[PBEsol (partly with r²SCAN force constants) + T-matrix and Boltzmann transport] 4H-SiC in P63mc, Ga on C's site, 4H polytype, hexagonal (h) C site, charge -1, no free-carrier scattering, 1e20 defects/cm³ (remark: the same calculation in r2SCAN missed its lab check on dopants that give free carriers; the defect's scattering is probably a little low): mean phonon-defect scattering rate from the force-constant change alone (2 THz) = 0.20 ns⁻¹, mean phonon-defect scattering rate from the force-constant change alone (3 THz) = 1.0 ns⁻¹, mean phonon-defect scattering rate from the force-constant change alone (4 THz) = 3.7 ns⁻¹, mean phonon-defect scattering rate from the force-constant change alone (6 THz) = 38 ns⁻¹, mean phonon-defect scattering rate from the force-constant change alone (8 THz) = 170 ns⁻¹, mean phonon-defect scattering rate from the force-constant change alone (12 THz) = 100 ns⁻¹